DFT results

Q: What does r2SCAN give for Li3BeAsS [P4/nmm] (remark: without LO-TO splitting)?
A: The highest zone-center phonon frequency is 569 cm⁻¹.

Q: What does r2SCAN give for trigonal CdSn2Se3 [#164]?
A: The volume is 26 Å³ per atom.

Task: estimate the r2SCAN result for orthorhombic Na2SrCdSb2 [#31].
Answer: net magnetic moment 0.0 μB per atom

Task: estimate the HSE06 result for orthorhombic SrCaPb [#62].
Answer: formation energy -0.7 eV per atom

Q: What does r2SCAN give for ScRh2Ge2 [I4/mmm]?
A: The net magnetic moment is 0.0 μB per atom.

Task: estimate the r²SCAN+rVV10 result for rhombohedral BaTi2SnO6 [#160].
Answer: hole mass in the heaviest direction 1.30 mₑ, holes' distance to the next band at their edge 1.29 eV, electrons' least distance to the next band, among the states near their edge 0.00 eV, holes' least distance to the next band, among the states near their edge 1.19 eV, mean mass of the heavier carrier 2.23 mₑ and ratio of the heavier carrier's mean mass to the lighter one's 2.09

Q: What does r²SCAN+rVV10 give for InAlF4 [C2/c]?
A: The density is 4.61 g/cm³, the energy above competing phases is 22 meV/atom and the cohesive energy is 4.87 eV/atom.

Q: What does HSE06 give for monoclinic AgCdI3 [#9]?
A: The volume is 41 Å³ per atom.

Task: estimate the r2SCAN result for cubic TiRu3B [#221].
Answer: density 9.18 g/cm³, energy above competing phases 176 meV/atom, cohesive energy 6.29 eV/atom and states at Fermi level 0.41 per eV per atom

Task: estimate the r2SCAN result for cubic W3Re [#223].
Answer: formation energy 0.0 eV per atom

Task: estimate the r2SCAN result for rhombohedral PdAlO2 [#166].
Answer: mean ε2 of the transitions between bands from 800 to 2500 nm 3.9, mean absorption of a small sphere in water from 700 to 1350 nm 11.9 μm² per μm³ and mean absorption of a small sphere in water from 400 to 700 nm 30.8 μm² per μm³

Q: What does r²SCAN+rVV10 give for trigonal AgTi2Si2N5 [#164]?
A: The width of the hyperbolic range of photon energy is 1.13 eV, the chroma C* is 19, the lightness L* is 54, the redness a* is 16, the yellowness b* is 11 and the least plasma energy over polarisations is 0.49 eV.